Simulation summary

According to HSE06 ΔSCF on r2SCAN geometries, the Nb(W)–N(Se) pair in 2H-Se2W (2H polytype, at the measured lattice, charge 0, atom: W with 1 N at 1.99 Å and 5 Se at 2.53 to 2.55 Å, 2.0 Å from the defect) (remark: such values missed their lab check, which had only other elements) has a change in tungsten 4f binding energy from its perfect-crystal value of 0.04 eV.
At the LAK with a full core hole on r2SCAN geometries level, an O atom (of a hydroxyl; neighbours In at 2.18 Å (which has 5 O), In at 2.26 Å (5 O), In at 2.28 Å (5 O); H at 0.999 Å; 1.0 Å from the defect) at interstitial H (charge +1; as a hydroxyl; nearest metals In at 2.5 Å, In at 2.5 Å, Zn at 2.6 Å, In at 2.7 Å and In at 2.7 Å) in amorphous InGaZnO4 of low density (4.75 g/cm³) (1 eV broadening, energy scale calibrated to ZnO's measured peak) (remark: such values missed their lab check; a learned potential made the glass) shows a rising-edge energy at 0.25 Mb in the O K-edge absorption spectrum of 533.37 eV, a centre of gravity of the oxygen K-edge X-ray absorption spectrum over 528–548 eV of 539.36 eV, an E_peak (O K-edge XAS, peak 1 of 2) of 534.8 eV and an O K-edge photoabsorption peak location (no. 2 of 2) of 538.7 eV.
According to ωB97X-D3(BJ), the gas-phase reaction Mo(CH2CHCH2)Cp(CO)2 + TiCl4 ⟶ MoCpCl(CO)2 + Ti(CH2CHCH2)Cl3 has a length of the reacting Mo–C bond in the first reactant of 2.20 Å, a MBO(Mo–C) for the reacting bond in the first reactant of 1.98, a Hirshfeld atomic charge on molybdenum in reactant 1 of 0.38 e, a second reactant's reacting Ti–Cl bond length of 2.16 Å, a Mayer bond order in reactant 2 of the Ti–Cl bond involved in the reaction of 1.20 and a Hirshfeld charge on Ti in the second reactant of 0.42 e.
At the HSE06 ΔSCF level, an N atom (bonded to 4 Ga at 1.91 to 1.97 Å; 2.4 Å from the defect's centre; 4.3 Å into the GaN from the interface at the Ga face (0001) of GaN) at interstitial H (charge -1; 2.9 Å into the GaN from the interface at the Ga face (0001) of GaN) in a stack of epitaxial Al0.25Ga0.75N on GaN(0001) with no misfit strain relaxation (remark: atoms' shifts narrowly missed their lab check; one small model of the interface; the alloy is an ordered stand-in) shows a N 1s XPS chemical shift relative to the average binding energy inside defect-free GaN of -0.79 eV.
According to r2SCAN, Pd migration by the vacancy mechanism in VN (P-6m2) (on N's site, paired with a vacancy of N) (remark: this method missed its lab check; an upper bound) has an Ea for diffusion at constant cv of 2.55 eV.
According to ωB97M-V//ωB97X-D3(BJ), the gas-phase dissociative ionization e⁻ + BH(tBu)2 → B(tBu)2⁺ + H + 2 e⁻ (remark: not checked against measurements) has a 0 K thermochemical limit for the reaction of 9.81 eV.
According to r2SCAN, an O atom (bonded to 4 In; 3.07 Å from the defect) at an O vacancy (charge +2; the missing O was bonded to 4 In; nearest metals In at 2.1 Å, In at 2.1 Å, In at 2.6 Å, In at 3.0 Å and In at 3.5 Å) in amorphous In2O3 (remark: not checked against measurements; a learned potential made the glass; without the cell's charged background, about 0.2 eV higher per unit of positive charge; with the core hole its sign may differ) has an initial-state ΔBE(O 1s) vs. the O mean in the defect-free film of -0.14 eV and an O 1s binding energy shift in the initial-state approximation, relative to the same atom without the defect of 0.04 eV.
At the r2SCAN+rVV10 level, the etch step (*GeH)(*Si)2SiH + Cl2(g) → (*Si)2SiHCl + *GeHCl (Cl2 breaking the Si-Ge dimer bond) on H-terminated Si0.5Ge0.5(100)-(2×1) with one H per dimer atom (reactant geometry at Si: r(Si–H) = 1.49, r(Si–Si) = 2.35 and 2.36, r(Si–Ge) = 2.46 Å, scissile bond 2.46 Å, A_cell = 1.22 nm²) (remark: not checked against measurements; one random arrangement of the alloy) shows a reactant adsorption energy (negative if bound) of -0.26 eV and a product energy relative to the separated reactants at the best site found of -3.44 eV.
At the r2SCAN level, the recoil ejection of O from the surface of chlorinated monoclinic HfO2(-111), with 2.3 terminal Cl and 6.9 bridging Cl per nm² (kick along the outward normal to the O atom, which has 3 O-Hf bonds to the surface and lies 2.20 Å below the highest atom, 1.31 nm² cell at 0 K) shows a pre-kick mean O-Hf bond length to the surface of 2.03 Å, a pre-recoil Bader charge QB of the O that receives the kick of -1.25 e and an average Bader charge on the bonded Hf neighbours prior to recoil of 2.57 e.
At the CCSD(T)//ωB97X-D3(BJ) level, the gas-phase protolysis YCl3 + (CH3)2NNH2 → Y(CH3N(CH3)NH)Cl2 + HCl (remark: the same calculation in ωB97M-V missed its lab check on transition metals' reaction enthalpies) shows a ΔH of reaction at 298 K of 28.2 kJ mol⁻¹.
At the r2SCAN level, Al on Ga's site next to Si on Ga's site in wurtzite GaN (P63mc) (charge +1, Cs symmetry, local vibrational mode: the 9th highest of 9 found about its light atoms, in a phonon gap) (remark: its lab check passed, but had no case like this; further local modes may be missing) shows a harmonic vibrational wavenumber of 387 cm^-1 and a harmonic frequency with the defect's ²⁸Si replaced by ³⁰Si of 384 cm^-1.
At the LDA level, HfO2:(Ca,Ta) in the polar Pca2₁ phase, on 6.25% and 12.5% of cation sites respectively (fully relaxed, one Hf26Ta4Ca2O64 special quasirandom structure (SQS), single-domain, x_1 along the long axis and x_3 along P, with P referenced to fluorite) (remark: not checked against measurements) shows a stiffness coefficient C11 of 395 GPa, a stiffness coefficient C22 of 403 GPa, a stiffness coefficient C33 of 399 GPa, a stiffness coefficient C23 of 140 GPa, a stiffness coefficient C13 of 134 GPa and a stiffness coefficient C12 of 159 GPa.